- tetragonal (P42/nmc) Hf0.5Zr0.5O2 with Co on 6.25% of the cation sites and compensating vacancies on 3.12% of the O sites, stress-free, one quasi-random Hf15Zr15Co2O62 cell: DFT-PBEsol (remark: the same calculation in r2SCAN+rVV10 missed its lab check) tr(ε^S)/3 (static, relative) 43.4, ε_min^S (static, smallest principal value) 21.7, intermediate principal value of the clamped static dielectric tensor 41.6, largest principal static dielectric constant at fixed strain 66.7
- slab model of the tetragonal Hf0.5Zr0.5O2 (110) surface (P42/nmc, free-standing, 6 cation layers), indexing cell: 3.6 × 3.6 × 5.2 Å, cation order: alternating Hf/Zr planes, H2O coverage: 3 per 26 Å² cell on each face: HSE06 on r²SCAN+rVV10 geometries (remark: not checked against measurements) E − E_ref (ref.: bulk monoclinic P21/c with isolated H2O at 0 K) 19.8 meV per cation, total energy of the corresponding bulk phase relative to the bulk m-phase (P21/c) 124.8 meV per cation
- W [Im-3m], substrate-free layer, 1.79 nm thick, parallel to the (110) plane, conduction along [001] at 300 K, 8 atomic planes thick: DFT-r2SCAN (remark: not checked against measurements) G_ball/W 24.7 G₀/nm, G_ballistic/A 1.07 ×10¹⁵ S/m², ballistic conductance per unit area relative to bulk 1.22, σ/σ_bulk (same constant τ) 1.05
- gas-phase dissociative electron attachment e⁻ + SiF4(PMe3) → SiF3(PMe3)⁻ (as loosely held pieces) + F: r²SCAN-D4//ωB97X-D3(BJ) (remark: not checked against measurements) E_th (thermochemical, 0 K) 4.59 eV
- amorphous SiO2 surface with an OH density of 4.1 nm⁻², reaction O-H* + SiH3(NSi2H6) → O-SiH3* + disilazane (first ligand exchange), in-plane supercell area 1.45 nm²: HSE06-D3(BJ)//r²SCAN+rVV10 (remark: r2SCAN+rVV10 missed its lab check on barriers; one patch of a glass that a learned potential made) activation energy from the adsorbed state 0.72 eV, transition-state energy relative to the separated reactants -0.16 eV, reverse activation barrier measured from the adsorbed final state 0.97 eV, maximum uphill energy along the full pathway through desorption, from any state to any later one 0.72 eV
- the gas-phase protolysis GaF3 + HCl → GaClF2 + HF: ωB97M-V//ωB97X-D3(BJ) (remark: this method missed its lab check on activation energies; the saddle lies below the separated products) enthalpy of activation at 298 K (singlet pathway, from separated reactants) -34.3 kJ/mol
- reaction Ni(iPr-dad)2(g) + 4 SiH2I2(g) → NiSi2(s) + iPr-dad(g) + 2 SiI4(g) + CH3CHCH2(g) + CH2CCH2(g) + 2 HCN(g) + 6 H2(g), iPr-dad: 1,4-diisopropyl-1,4-diazabutadiene: optB88-vdW//rev-vdW-DF2 (remark: this method missed its lab check, putting depositions too far uphill) electronic energy change of the reaction, ΔE 5.29 eV, free energy of reaction, ΔG_r, at 200 °C and a partial pressure of 1 bar for each gas -0.97 eV, free energy of reaction, ΔG_r, at 300 °C and a partial pressure of 1 bar for each gas -2.08 eV, free energy of reaction, ΔG_r, at 400 °C and a partial pressure of 1 bar for each gas -3.20 eV
- bare monoclinic HfO2(-111), N atom (bonded to 2 C and Si, and to Hf of the surface) of intact adsorbed SiMe3(NMe2), coverage 0.76 per nm²: HSE06 ΔSCF on r²SCAN+rVV10 geometries (remark: not checked against measurements) N 1s binding energy shift vs. N bound to 2 C and Si in gas-phase DMATMS 0.68 eV
- beryllium- and tin-codoped wurtzite AlN, with 25% and 25% of cation sites occupied, respectively, zero external stress, random alloy modelled by one Al24Be12Sn12N48 SQS: DFT-HSE06 stiffened longitudinal acoustic velocity along c 8.67 km s⁻¹
- β-Ga2O3, carbon incorporated on the oxygen sublattice (C_{O}), 3-coordinate O site, mean O–Ga bond length 1.87 Å, spin-only moments 1 μB (charge +5) and 0 μB (charge +4): DD-r²SCAN (remark: it has rearranged away from the named sites; the same atoms are lower as another defect; an unsure charge correction; one vibration describes it poorly; such barriers missed their lab check, and real ones can be far lower) classical electron capture barrier at charge +5 from the configuration coordinate diagram 2.25 eV, Marcus-theory energy barrier to electron capture, initial charge +5 0.64 eV
- gas-phase DEA reaction SiBr2I2 + e⁻ → SiBrI2⁻ + Br: r²SCAN-D4//ωB97X-D3(BJ) (remark: not checked against measurements) E_th (thermochemical, 0 K) 0.52 eV
- the transition state of the gas-phase abstraction InCl3 + H → InCl2 + HCl, doublet path: ωB97X-D3(BJ) imaginary frequency ν‡ (absolute value) 699 cm⁻¹, In–H bond length (additional bond between the reactants) 1.88 Å, In-H MBO (additional reactant–reactant bond) 0.51, overall charge on the first reactant's atoms by Hirshfeld (stockholder) partitioning -0.02 e, sum of atomic spin populations over the first reactant 0.81
- non-crystalline Si3N4 with 4.3 surface NH2 and 4.3 surface NH per square nanometer, dicarbonyl(cyclopentadienyl)(ethyl)ruthenium adsorbed on a full inhibitor layer of acetylacetone (enol) (bound by Hacac + NH2* → C5H7O2* + NH3; 3.4 per nm²), less one molecule per cell,, in-plane cell area 1.16 nm²: r²SCAN+rVV10 (remark: not checked against measurements; one patch of a glass that a learned potential made; the slab has a lower form) molecular adsorption energy (negative if bound) -0.85 eV
- reaction AlH3(N(CH3)3)* → AlH2(N(CH3)3)* + H* on Al/Ni-terminated NiAl(110) precovered with 3.2 CH2CHCH2 per nm², slab cell with a surface area of 0.94 nm²: RPBE//rev-vdW-DF2 E_a from the adsorbed reactant 0.18 eV, saddle-point energy with respect to the gaseous reactant 0.09 eV, change in apparent activation energy relative to the clean surface, both measured from the gas phase 1.05 eV
- clean m-ZrO2(-111), reacted B2H6 (rearranged), adsorbed at a surface density of 0.75 × 10¹⁴ per cm²: r²SCAN on r²SCAN+rVV10 geometries (remark: other products may be lower) ΔE_vac (adsorbate-covered minus adsorbate-free surface) 0.35 eV
- HI on Al/Sc-terminated Al3Sc(111): optB88-vdW//rev-vdW-DF2 (remark: the same calculation in rev-vdW-DF2 missed its lab check on binding energies) ΔG_ads (harmonic approximation, 200 °C, 10 Pa) 0.49 eV, ΔG_ads (harmonic approximation, 300 °C, 10 Pa) 0.70 eV, ΔG_ads (harmonic approximation, 400 °C, 10 Pa) 0.90 eV
- amorphous InGaZnO4 (cooled at 3 K/ps), Ga atom (neighbours O at 1.79, 1.80 and 1.85 Å; H at 1.68 Å; nearest metal Zn at 2.96 Å; 1.64 Å from the defect) at an O vacancy holding one H (charge +1; as H on metal; the missing O was bonded to 2 In, 1 Ga and 1 Zn; nearest metals Ga at 1.6 Å, Zn at 2.0 Å, In at 2.2 Å, In at 2.6 Å and Zn at 3.3 Å): LAK on r²SCAN geometries (remark: such values missed their lab check; a learned potential made the glass) ⁷¹Ga quadrupole coupling C_Q (eQV_zz/h) 21.7 MHz, η_Q 0.82
- the gas-phase reaction [ZnMe(OtBu)]2 → 2 ZnMe(OtBu): CCSD(T)//PBE0-D3(BJ) (remark: not checked against measurements) dissociation enthalpy (T = 298 K) 176.0 kJ/mol
- bare Ru(0001), Si atom (bonded to N and 3 C) of intact adsorbed SiMe3(NMe2), coverage 0.99 per nm²: r²SCAN ΔSCF on r²SCAN+rVV10 geometries (remark: not checked against measurements) initial-state part of the Si 2p3/2 shift (relative to Si bonded to N and 3 C in gaseous SiMe3(NMe2), after adding the adsorbate-free surface's work function) 2.18 eV
- Si(001)-2×1:H (otherwise fully H-covered) at +3.0% in-plane strain, reaction Cl* + H* → HCl(g) (recombinative desorption; both atoms leave one Si atom) with both atoms from the first of two neighbouring top atoms that aren't dimerised (SiH-Cl and SiH-H), in-plane supercell area 2.51 nm²: rev-vdW-DF2//r²SCAN+rVV10 (remark: not checked against measurements) ΔE_rxn (separated products) 2.33 eV, reaction energy to the adsorbed products, before desorption 2.05 eV, desorption energy of the gaseous product 0.28 eV
- an O vacancy with added 2 Cl near the interface of amorphous SiO2 on amorphous InGaZnO4 (model 2), 1.2 Å into the amorphous InGaZnO4 from interface 1: DFT-HSE06 (remark: one site in one model; a metastable level; includes a wider rearrangement of the stack; this method missed its lab check) (+2/+1) charge transition level above the VBM of amorphous InGaZnO4 1.89 eV, (+1/0) charge transition level above the VBM of amorphous InGaZnO4 0.64 eV
- amorphous InGaZnO_x (In/Ga/Zn molar ratio 3/1/2), O atom (bonded to 3 In and 1 Zn; 2.62 Å from the defect) at an O vacancy (charge +2; the missing O was bonded to 2 In and 2 Zn; nearest metals Zn at 2.1 Å, In at 2.4 Å, In at 2.5 Å, Zn at 2.5 Å and In at 3.2 Å): DFT-r2SCAN (remark: such values missed their lab check; a learned potential made the glass) ¹⁷O NMR quadrupolar coupling parameter C_Q -3.71 MHz, η_Q 0.46
- the gas-phase insertion MoH2Cp2 + SiCl2 → MoH(SiHCl2)Cp2: ωB97X-D3(BJ) r(Mo–H) of the reacting bond in the first reactant 1.67 Å, Mo-H Mayer BO (reacting bond, reactant 1) 0.84, Hirshfeld charge of Mo in the first reactant 0.35 e
- dissociation of gaseous CF3OCHF2 into CF3O and CHF2, parent molecule: difluoromethyl trifluoromethyl ether: r²SCAN-D4//ωB97X-D3(BJ) (remark: not checked against measurements) bond cleavage energy at 0 K 4.18 eV